Crystal; Symmetry; System; Functional; Remark; Result
α-Al2O3(0001), initially bare, with O replaced by 2 F at 5.1 per nm²; -; recoil ejection of AlF from the surface, outward normal recoil direction for the entire AlF unit, held by 2 Al-O and 2 Al-F bonds to the surface, Al 1.15 Å below the uppermost atom, 1.37 nm² slab at 0 K; r2SCAN; -; mean Bader charge on the bonded O neighbors before the kick -1.65 e
MgZn3Se4; P-43m, No. 215; P dopant on a Se site (P(Se)), ordered alloy; G0W0 from r2SCAN + r2SCAN relaxation energies; "a charge may not be stable; may be too deep; the host's gap may be too narrow; not converged with the cell's size; not checked against measurements"; (1+/2+) CTL above the VBM -0.01 eV
otherwise H-covered 4H-SiC(11-20); -; "reaction AlCl3(g) → AlCl2* + Cl* (dissociative adsorption; AlCl2 goes to the C atom and Cl to the Si atom) at two bonded surface atoms (bare Si and bare C), 1.07 nm² cell"; r2SCAN+rVV10; "this method missed its lab check on barriers; a higher saddle may lie on the way; the saddle covers only a later part of the step"; "forward activation energy E_a (from the initial state) 0.00 eV; barrier height measured from the separated reactants -2.89 eV"
the gas-phase ion-pair formation e⁻ + Y(NMe2)2(OH) → Y(NMe2)(OH)⁺ + NMe2⁻ + e⁻; -; -; PBE0-D3(BJ)//ωB97X-D3(BJ); not checked against measurements; 0 K thermochemical threshold energy 8.29 eV
quartz-type GeO2; -; Al dopant on a Ge site next to an Y dopant on a Ge site (Al(Ge)–Y(Ge)), ground-state configuration in each charge state; DD-r2SCAN; not checked against measurements; "lowest principal elastic dipole moment at charge 0 (positive sign: defect expands the lattice) -12.3 eV; middle principal value of the elastic dipole tensor P_ij at q = 0 (positive = expands the crystal) 7.4 eV; P_1 in the 0 charge state (elastic dipole principal values ordered P_1 ≥ P_2 ≥ P_3, positive for dilatation of the crystal) 12.3 eV"
amorphous gallium-zinc oxide (1:1 Ga:Zn); -; "O atom (bonded to 2 Ga and 1 Zn; 3.60 Å from the defect) at an O vacancy holding one H (charge +1; as H on metal; the missing O was bonded to 2 Ga and 1 Zn; nearest metals Ga at 1.6 Å, Ga at 2.0 Å, Zn at 2.5 Å, Zn at 3.1 Å and Zn at 3.3 Å)"; LAK on r2SCAN geometries; "such values missed their lab check; a learned potential made the glass"; ¹⁷O C_Q 4.35 MHz
NH2/Ru(10-15) precovered with dmbd at a density of 1.2 nm⁻²; -; 1.69 nm² cell, dmbd: 2,3-dimethylbutadiene; RPBE//rev-vdW-DF2; the same calculation in rev-vdW-DF2 missed its lab check on clean surfaces; formation energy relative to NH3(g) and H2(g) -0.79 eV
H-covered Ge(111); -; neutral N atom on Ge's site, 1.25 nm² cell; RPBE//r2SCAN+rVV10; r2SCAN+rVV10 missed its lab check; "layer-8-to-surface segregation energy, negative if favored -1.39 eV; energy of the substituent in layer 2 relative to layer 8 (negative if favourable) -0.45 eV; ΔE_seg from layer 8 to layer 3 (negative values favour segregation) -0.24 eV; segregation energy from the eighth atomic layer to the fourth atomic layer (negative if favourable) -0.02 eV; ΔE_seg, L8 → L1 plus desorption of that site's H as ½ H2 (negative if favourable) -1.02 eV"
Mo at the Ir(111)/TiN(111) coincidence interface with Ti-terminated TiN; -; substitutional at the most loosely packed Ir site, 1.02 nm² per solute, 16:13 supercell matching, rotation 13.9°, in-plane strain in TiN of 0.8% and 0.8%; r2SCAN; "not checked against measurements; an idealized interface, with no sites tried inside the TiN"; segregation energy from substitutional solution in bulk iridium (negative when the solute is bound) 1.27 eV
Re(0001) with 3.8 O/nm² on the terrace; -; etch step *ReO2 + *O → ReO3(g) (the Re is an adatom, and takes O from the terrace), surface unit cell of 1.05 nm²; RPBE//r2SCAN+rVV10; not checked against measurements; "E_rxn to the adsorbed product state 0.44 eV; reaction energy to the adsorbed product in its most stable configuration found 0.44 eV"
amorphous indium-gallium oxide (1:5 In:Ga); -; "H atom (neighbours Ga at 1.89 Å (which has 5 O), In at 1.94 Å (6 O); nearest O at 2.46 and 2.59 Å) at interstitial H (charge -1; as H on metal; nearest metals Ga at 1.9 Å, In at 1.9 Å, Ga at 3.0 Å, Ga at 3.2 Å and Ga at 3.5 Å)"; r2SCAN; "such values missed their lab check, which had only other elements; a learned potential made the glass; usually not the lowest form at this charge"; "²H NMR quadrupolar coupling parameter C_Q 0.037 MHz; EFG asymmetry parameter η 0.42"
interstitial H in amorphous In-W oxide (In:W = 14:1); -; mean over sites, Fermi level at the conduction band minimum, against ½H2; HISS; "a learned potential made the glass; not checked against measurements; single trapped electrons weren't searched, and may be lower in hybrids"; "formation energy at charge +1 -0.72 eV; defect formation energy for q = -1, with only the hydride counted at q = -1 0.89 eV"
In-Ga-Zn oxide (amorphous, 2:3:1 metal atomic ratio); -; "In atom (bonded to 5 O; to 6 O without the defect; 2.49 Å from the defect) at an O vacancy (charge 0; the missing O was bonded to 2 In and 1 Ga; nearest metals Ga at 1.5 Å, In at 2.4 Å, In at 2.5 Å, Zn at 2.9 Å and Ga at 2.9 Å)"; r2SCAN; "not checked against measurements; a learned potential made the glass; with the core hole its sign may differ"; "initial-state In 1s core-level binding energy shift relative to the In average in the defect-free film 0.11 eV; initial-state In 1s core-level binding energy shift relative to the same atom in the defect-free structure 0.31 eV"
hydroxyl-covered monoclinic ZrO2(-111) with a bridging OH density of 4.5 × 10¹⁴ cm⁻²; -; I atom (bonded to Si) of intact adsorbed SiH2I2, θ = 0.75 nm⁻²; r2SCAN on r2SCAN+rVV10 geometries; "at best metastable, as a reacted form is lower; a bond of the surface opens"; "net Bader charge of the iodine atom in the ground state -0.59 e; I Bader charge (core-hole state, incl. hole charge) 0.10 e; core-hole-induced increase in the adsorbate's Bader electron count (overestimates CT) 0.19"
CaTiO3 in the perovskite structure with 1 H_i and 1 Ti-site Sc per 8 f.u.; -; stress-free P1 cell, most stable ordering found, pseudocubic frame with a ≤ b ≤ c, single-domain state at 0 K, strain held fixed; r2SCAN+rVV10 with PBEsol's Born charges and ε∞; "this method missed its lab check; the cell is polar, so this may be a frozen ferroelectric's response; r2SCAN+rVV10 overestimates undoped CaTiO3's permittivity"; "static relative permittivity ε_r (lowest principal value) 55.0; intermediate principal static relative permittivity 92.2; largest principal static dielectric constant 155"
amorphous Y2Si2O7; -; one Kr atom, at one cell's lowest site, centred 2 Å from the nearest atom of the undisturbed glass, closest contact Kr to O 2.89 Å; PBE0-D3(BJ) on r2SCAN+rVV10 geometries; "not checked against measurements; a learned potential made the glass; bonds of the glass change"; energy of solution from the gas phase (negative if energetically favourable) 1.20 eV
amorphous Si3N4 with 4.3 NH2 and 4.3 NH per nm²; -; "band of the bend of NH bonded to Hf and two Si (the lower in wavenumber of 2 such; one mode per cell) at the reacting site after the step N-H* + Hf(NMe2)4 → N-Hf(NMe2)3* + HNMe2, 1.2 nm² cell"; r2SCAN+rVV10; "not checked against measurements; one small patch, and a learned potential made the glass; the product may have lower forms"; absolute IR intensity A per cell (E-field perpendicular to the surface) 73 km/mol
hydroxylated rutile SnO2(110) with surface densities of 4.7 terminal and 4.7 bridging OH per nm²; -; "C atom (in C2H6Ga; bonded to 3 H and Ga; one of 2 alike) of the adsorbed product of the step O-H* + GaMe3 → O-GaMe2* + CH4, θ = 0.78 nm⁻²"; PBEsol ΔSCF on r2SCAN+rVV10 geometries; "its lab check passed, but had no case like this; the product may have lower forms"; C 1s core-level binding energy (CLBE, from the surface's pre-adsorption vacuum level, aligned to one measured peak) 288.64 eV
AuAl2; Fm-3m; Li on Au's site; RPBE on r2SCAN geometries; not checked against measurements; solution energy of Li relative to bulk Li and bulk Au 2.22 eV
TiO2 in the rutile structure with Ti partially replaced by P and Li (3 and 1, respectively, in 16 formula units); -; lowest-energy configuration found, relaxed to zero stress, space group P1, ideal rutile axes with a ≤ b, single domain at 0 K and constant strain; r2SCAN+rVV10 with PBEsol's Born charges and ε∞; "this method missed its lab check; the rutile cell can't hold a distortion that may lower it; the cell is polar, so this may be a frozen ferroelectric's response; undoped rutile TiO2 comes out much too soft"; "secant permittivity along c between ±1 MV/cm 50.5; dielectric polarization induced by a c-axis bias of 1 MV/cm of the stiffer polarity 4.36 μC cm⁻²; electrostatic energy density stored under a c-axis field of 1 MV/cm in the stiffer sense 2.17 J/cm³; P_ind (1 MV/cm, c axis, softer polarity) 4.41 μC cm⁻²; W_st at 1 MV/cm (field along the softer of ±c) 2.21 J/cm³"
cleavage of the Si–O bond by H3PO4 in water for the SiF3-OSi(OH)3 cluster model of SiO2; -; no further explicit waters, etchant at 1 mol/L, associative path; ωB97M-V/SMD//B3LYP-D4; this method missed its lab check; "in vacuo electronic energy contribution to the free energy of activation at 25 °C -17.4 kJ/mol; continuum solvation contribution to the Gibbs energy of activation at 25 °C 11.4 kJ/mol; ZPE contribution to ΔG‡ at 25 °C 7.9 kJ/mol; thermal enthalpy part of the Gibbs energy barrier at 25 °C -1.7 kJ/mol; entropic contribution (−TΔS‡) to the Gibbs free energy of activation at 25 °C 56.0 kJ/mol"
Ge interstitial in a-Si4O5N2; -; charge state 0, averaged over cells; r2SCAN; "not checked against measurements; a learned potential made the glass"; activation barrier for moving 10 Å from the ground-state site 3.54 eV
NH overlayer on Rh(100); -; 1.16 nm² surface supercell; rev-vdW-DF2; lies above a mixture of thinner and denser layers in rev-vdW-DF2; E_form per adsorbate (mean, 8.6 nm⁻², reference states NH3(g), H2(g)) 0.03 eV
aqueous conversion of [Fe(C3H2O4)(OH)(H2O)2]⁻ (trigonal bipyramidal, quintet, ligand bound by 2 carboxyl O) to [Fe(C3H2O4)(OH)(H2O)3]⁻ (trigonal bipyramidal, quintet, ligand bound by 1 carboxyl O); -; "balanced by liquid water; ligand, in any protonation state: malonate"; r2SCAN-D4/SMD//B3LYP-D4 with no outer waters; not checked against measurements; ΔG°(25 °C) 24.6 kJ/mol